{"compound": "TaHfTe4", "space_group": "P2/m", "method": "r²SCAN+rVV10", "calculated density [g/cm³]": 8.36, "formation energy ΔE_cp relative to the most competing phases [meV per atom]": 44, "cohesive energy per atom [eV atom⁻¹]": 4.83, "electronic density of states at the Fermi level N(E_F) [per eV per atom]": 0.44}
{"compound": "clinohedrite (CaZnSiO4·H2O)", "method": "DFT-r2SCAN", "calculated band gap E_g [eV]": 4.34}